PbAc3Ga5O14 (P321, trigonal) by r2SCAN shifted to the HSE06 gap -> refractive index perpendicular to the c axis at 589 nm 1.94, index of refraction along c at a wavelength of 589 nm 1.96
FeUCl6 (C2/m) by r2SCAN+U+rVV10 -> saturation magnetic polarisation Js 0.11 T
Nb2V3Ga (R-3m) by r2SCAN meta-GGA (remark: metallic, and in good metals electrons carry most of the heat) -> Pugh's ratio B/G 2.68, longitudinal sound velocity vL 6.08 km/s, vt 3.04 km/s, average sound velocity 3.41 km/s, Debye temperature (ΘD) 411 K, minimum lattice thermal conductivity 1.1 W/(m K)
Sc6RuIr5 (Cmmm, orthorhombic) by r2SCAN meta-GGA -> Sc 3d orbital occupancy per atom 1.9, occupied Sc 3d band centre relative to EF -2.60 eV, Ru 4d orbital occupancy per atom 7.5, occupied Ru 4d band centre relative to EF -1.90 eV, Ir 5d orbital occupancy per atom 8.1, occupied Ir 5d band centre relative to EF -2.86 eV
MgHf4Rh5 (P4/mmm, tetragonal) by r2SCAN meta-GGA -> mean atoms-in-molecules (AIM) charge on Mg 1.57 e, mean atoms-in-molecules (AIM) charge on Hf 1.64 e, mean atoms-in-molecules (AIM) charge on Rh -1.62 e
SrCoRuSi2 (I-4m2) by r2SCAN meta-GGA -> Bader volume averaged over Sr sites 17.4 Å3, Bader volume averaged over Co sites 14.7 Å3, Bader volume averaged over Ru sites 21.2 Å3, Bader volume averaged over Si sites 17.0 Å3
Ca15NiIr4O24 (C2) by r2SCAN+U -> Ni atomic magnetic moment μ(Ni) -1.66 Bohr magnetons
FrV2SbO8 (P-3) by HSE06 hybrid DFT -> theoretical Eg^dir 4.58 eV, theoretical band gap with SOC 4.42 eV, theoretical Eg^dir (with SOC) 4.57 eV